Formula & Space group & System & Functional & Remark & Result \\
\hline
CaRu2P2 & I4/mmm & - & LDA & doubtful: it includes the strain energy of another functional's geometry & formation energy per atom -0.98 eV atom⁻¹ \\
Zr$_5$Ag & P4/mmm, tetragonal & - & PET-MAD-S 1.6 (machine-learned potential) & - & modulus of rigidity (Hill average) 26.47 GPa; Young's modulus E in the Hill approximation 71.55 GPa; single-crystal elastic constant C11 119.9 GPa; single-crystal elastic constant C12 48.30 GPa; single-crystal elastic constant C13 73.97 GPa; single-crystal elastic constant C33 90.15 GPa \\
MgCuZn$_2$ & Cmmm, orthorhombic & with the lattice vectors of MgAgZn$_2$ & LDA & - & electronic DOS in a window of about ±0.2 eV centered on the Fermi energy 0.300 states/eV per atom; average Fermi velocity 10.57 10⁵ m/s \\
NbRu$_5$ & P$\bar{6}$2m, hexagonal & - & MS0 & - & average volume per atom 14.1 Å^3/atom \\
Cd$_4$SSe$_3$ & P$\bar{4}$m2, tetragonal & - & r²SCAN & without LO-TO splitting & maximum zone-center phonon frequency (no LO-TO splitting) 260 cm⁻¹ \\
PbGe$_3$ & R$\bar{3}$m, rhombohedral & - & HSEsol & - & computed band-gap energy 0.00 eV \\
SrMgAu$_2$Si$_2$ & P$\bar{3}$m1, trigonal & - & PET-OMAD-S (machine-learned potential) & - & lowest zone-center optical phonon frequency (negative if imaginary) 51.08 cm⁻¹ \\
CaZrN$_2$ & R$\bar{3}$m, rhombohedral & - & PBEsol & - & K$_0$ 175 GPa \\
pyrochlore Lu$_2$V$_2$O$_7$ & Fd$\bar{3}$m, cubic & -2.4% uniaxial deformation along [110] & MACE-MPA-0 (machine-learned potential) & without LO-TO splitting & maximum zone-center phonon frequency (no LO-TO splitting) 682 cm⁻¹ \\
CsNaZrF$_6$ & P312, trigonal & - & r²SCAN & without LO-TO splitting & maximum zone-center phonon frequency (no LO-TO splitting) 568 cm⁻¹ \\
Ba$_2$AgAuO$_4$ & C2/m, monoclinic & - & B1WC & - & computed band-gap energy 2.01 eV \\
Co$_5$Ni & P4/mmm, tetragonal & - & PBEsol & - & speed of sound (shear waves, polycrystal) 3.575 km s⁻¹; Θ$_D$ (elastic) 543.4 K \\